| formula | symmetry | system | method | remark | result | measured |
|---|---|---|---|---|---|---|
| BaCaTi2O6 | #123 | (110) in-plane biaxial strain of +4.5% | DFT (PBE) | doubtful | hole conductivity effective mass (directional harmonic mean) 1.269 m_0 | - |
| potassium hexabromoselenate | #225 | - | r2SCAN meta-GGA | doubtful | hole conductivity effective mass (directional harmonic mean) 1.074 m_0 | - |
| Sn3SeO6 | P-1 | +1.6% biaxial strain in the (001) plane, other dimensions held | rev-vdW-DF2 | doubtful | hole conductivity effective mass (directional harmonic mean) 2.423 m_0 | - |
| PZT 50/50 | #99 | +2% uniaxial deformation along [100] | DFT (PBE) | doubtful | hole conductivity effective mass (directional harmonic mean) 0.562 m_0 | - |
| ZrTi3O8 | C222 | +1.6% biaxial strain in the (010) plane | PW91 | doubtful | hole conductivity effective mass (directional harmonic mean) 2.297 m_0 | - |
| NaLiTaNbO6 | #146 | - | SCAN | - | hole conductivity effective mass (directional harmonic mean) 2.392 m_0 | - |
| BaSrHf2O6 | #65 | - | AM05 | - | hole conductivity effective mass (directional harmonic mean) 1.193 m_0 | - |
| CsAg3O2 | #164 | - | DFT (PBE) | - | hole conductivity effective mass (directional harmonic mean) 0.769 m_0; elastic stiffness constant C11 26.52 GPa; elastic stiffness constant C12 14.46 GPa; elastic stiffness constant C13 5.31 GPa; elastic stiffness constant C33 11.80 GPa | - |
| Pb2HfTiO6 | #123 | 3 GPa | DFT (PBEsol) | - | hole conductivity effective mass (directional harmonic mean) 0.415 m_0 | - |
| ScPb2TaO6 | Pmm2 | -1% biaxial strain in the (001) plane | DFT (PBEsol) | doubtful | hole conductivity effective mass (directional harmonic mean) 0.550 m_0 | - |
| LaLuAl2O6 | I-42m | -1% uniaxial strain along [110] | r2SCAN+rVV10 | - | hole conductivity effective mass (directional harmonic mean) 1.106 m_0 | - |
| Hf2GeSiO8 | Pmmm | - | DFT (PBE) | - | hole conductivity effective mass (directional harmonic mean) 2.336 m_0 | - |
| 3C-silicon carbide | #216 | - | LDA (VWN) | - | hole conductivity effective mass (directional harmonic mean) 0.500 m_0 | hole mass = 0.45 m_e (3C) |
| ZrI4 | P-43m | +2% biaxial strain in the (001) plane | mBJ | doubtful | hole conductivity effective mass (directional harmonic mean) 2.177 m_0 | - |
| PbAl2HfO6 | #121 | - | DFT (PBEsol) | - | hole conductivity effective mass (directional harmonic mean) 0.740 m_0 | - |
| 2H-copper scandium oxide | - | - | DFT (PBEsol) | doubtful | hole conductivity effective mass (directional harmonic mean) 1.912 m_0 | - |
| GaSc5N6 | Amm2 | -1% biaxial strain in the (001) plane | DFT (PBEsol) | - | hole conductivity effective mass (directional harmonic mean) 0.369 m_0; strain energy 2.107 meV/atom; average in-plane stress (tensile positive) -2.538 GPa | - |
| MgZnCl4 | #141 | - | DFT (PBE) | doubtful | hole conductivity effective mass (directional harmonic mean) 1.154 m_0 | - |
| cesium bismuthide | #225 | 2 GPa | r2SCAN meta-GGA | - | hole conductivity effective mass (directional harmonic mean) 0.650 m_0 | - |
| GaAl2B2As5 | Imm2 | -1% uniaxial strain along [100] | mBJ | - | hole conductivity effective mass (directional harmonic mean) 0.297 m_0 | - |
| In2GeHfO7 | #8 | - | DFT (PBE) | doubtful | hole conductivity effective mass (directional harmonic mean) 2.323 m_0 | - |
| AlBN2 | #156 | (0001) in-plane biaxial strain of +2% | DFT (PBE) | - | hole conductivity effective mass (directional harmonic mean) 0.798 m_0 | - |
| Na2CaH2Cl2 | #123 | - | r2SCAN+D3(BJ) | - | hole conductivity effective mass (directional harmonic mean) 1.145 m_0 | - |
| In2Sc3Al3N8 | #6 | - | DFT (PBEsol) | - | hole conductivity effective mass (directional harmonic mean) 0.656 m_0 | - |